DFT results

r2SCAN+rVV10 run on triclinic C24H22FeN4O2 (space group P-1) finished: conduction-band density-of-states effective mass = 5.3 m0, conduction-band effective DOS at 300 K = 3.1e+20 per cm³, energy separation to the next conduction band = 0.10 eV, hole DOS effective mass = 20 m0, Nv at 300 K = 2.3e+21 per cm³, energy offset between the first and second valence bands = 0.06 eV